At the DFT (PBEsol) level, ordered ScSe0.8S0.2 (Immm) (remark: without LO-TO splitting) shows a top zone-centre optical mode of 333 cm⁻¹. At the MS1 level, neutral Br on the Sn site in sodium manganese tin bromide (Na2MnSnBr6) (R3) (40-atom cell, chemical potentials of the pure elements) (remark: doubtful: it includes the strain energy of another functional's geometry) shows an E_form of 3.1 eV. At the r2SCAN meta-GGA level, a neutral Cd vacancy in Mg3CdSe4 (P-43m) (32-atom cell) shows a mean outward relaxation of the nearest neighbours around the defect of -0.020 Å and a greatest distance moved by any host atom of 0.032 Å. At the N12 level, Ni6AuAg3InSn (P3m1) shows a N(E) within ~0.4 eV of E_F of 0.946 states/eV per atom and a mixing enthalpy with respect to P3m1 Ni6AuAg3In2 and P3m1 Ni6AuAg3Sn2 of -2.863 meV per atom. At the DFT-LDA level, Sn3S3Se2Te (Cm) (remark: doubtful: it includes the strain energy of another functional's geometry) shows a heat of formation of -0.3 eV atom⁻¹. According to PBEsol+DMFT, a substitutional Br impurity at the Se site (site 3 of 4) in ordered Hf0.75Ti0.25Se2 (P-3m1) (1 out of 24) has a maximum PM-phase persistent d-shell moment of 0.284 Bohr magnetons and a largest instantaneous d-shell magnetic moment of 1.497 Bohr magnetons. At the HSE06 hybrid DFT level, the ordered CdS0.2Te0.8(1 0 0) surface (I-4m2) (film 6.8 angstroms in thickness) shows a CBM depth below vacuum of 3.8 eV. At the HSE12s level, the intermetallic Rh5Zn(1 0 1) surface (P4/mmm) (film 13.1 angstroms in thickness) shows a theoretical band-gap energy of 0.0 eV. At the DFT-LDA level, ordered Ni5AlSe0.5S1.5 (Amm2) (remark: doubtful: it includes the strain energy of another functional's geometry) shows a heat of formation of -0.5 eV atom⁻¹. At the DD-RSH-CAM level, FePS (P2_1/c) shows a theoretical largest spacing between adjacent energy levels near the Fermi level of 0.610 eV and a theoretical HOMO-LUMO gap of 0.610 eV. Experiment gives it a band gap of 0.25 eV (arsenopyrite type, ceramic, thermal gap, from data above 500 K, resistivity versus temperature). According to HSE06 hybrid DFT, a (1 1 0)-oriented surface of tungsten oxide (WO2) (Fm-3m) (film 8.6 angstroms in thickness) (remark: doubtful: it includes the strain energy of another functional's geometry) has an E_surf of 0.8 J/m². At the rVV10 level, a substitutional S impurity at the Se site (site 3 of 4) in hafnium zirconium tantalum selenide (HfZr2TaSe8) (P2/m) (1 out of 16) shows a ΔE_sub of -0.5 eV.